Computed values

Within SCAN+rVV10, a neutral vacancy on the Sc sublattice (site 1 of 2) in Sc2BiSbTe6 [Cm, no. 8] (supercell of 30 atoms) (remark: doubtful: the moment doesn't fit the electron count, so bands are partly filled on this k-mesh) is found to have a theoretical largest energy gap near the Fermi level of 0.594 eV and a theoretical E_gap (HOMO-LUMO) of 0.000 eV.
Neutral interstitial Sb in In7P6Sb [P1, no. 1] (28-site supercell, all Δμ = 0 relative to the elemental phases) was studied in r2SCAN (remark: doubtful), where its formation energy equals 3.45 eV.
Within MS1, substitutional Pt on the Cu site in CuSiO3 [Pmma, no. 51] (1 in every 6 substituted) (remark: not the ground state) is found to have a total spin moment ms of the cell of 5 μ_B and a maximum spin magnetic moment on a single atom of 0.734 μ_B.
Within MACE-MPA-0 (machine-learned potential), a neutral Sn vacancy (site 4 of 5) in Au4AgCu2Sn5 [P3m1] (36-atom cell, from the pure elements) is found to have a formation energy of 1.02 eV.
a (100)-oriented CaTiIr2Ge surface [I-4m2, no. 119] (slab thickness = 4.0 Å) was studied in r2SCAN, where its mean NN distance equals 2.512 Å, its z_max − z_min of the slab's atomic positions equals 2.117 Å and its shortest interatomic distance equals 2.393 Å.
Within r2SCAN, the (11-20) surface of BaCaNi4Ge2 [P-6m2] (4.1 Å film) is found to have a workfunction of 3.29 eV.
Within PBEsol, Y3IrNi2Al3 [P-62m, no. 189] is found to have an elastic constant C33 of 138.1 GPa, an elastic constant C44 of 52.15 GPa, a polycrystalline Poisson's ratio ν (Hill average) of 0.354, a polycrystalline longitudinal elastic wave velocity vl of 4.792 km/s, a transverse sound velocity vt of the polycrystalline aggregate of 2.279 km/s and a θD^el of 290.4 K.
An isolated sheet of UWO4F4 was studied in rVV10+SOC, where its workfunction equals 8.24 eV.